According to r2SCAN, Fe2OsTe6 (P-31m) (temperature: 300) has a lattice thermal conductivity along [001] at 300 K obtained by solving the BTE with r2SCAN force constants of 12.17 W/m-K and a κL(isotopically pure)/κL(natural) − 1 (r2SCAN, 300 K) of 7.4 %. According to r2SCAN, tetragonal AgAlSi2As4 (I-4, No. 82) (temperature: 300, grain: 50) has a lattice thermal conductivity along [001] at 300 K obtained by solving the BTE with r2SCAN force constants of 9.65 W/m-K and a bulk-normalised phonon thermal conductivity κph/κph,bulk at grain size d = 50 nm and T = 300 K (r2SCAN) of 33 %.